Simulation summary

[HSE06] O6Pb2SnTi (P4/mmm): mass density = 8.791 g/cm^3, average nearest-neighbor distance = 2.139 angstrom, cell length a = 5.643 angstrom, unit-cell edge length c = 4.015 angstrom, average bond length from Pb to its 12 closest atoms = 2.828 angstrom
[PBEsol] La2PtCu3Al4 (C222), Pb substituting for Al (site 2 of 3), 1 in 12: near-Fermi-level density of states (DOS, window half-width ≈ 0.4 eV) = 0.621 states/eV per atom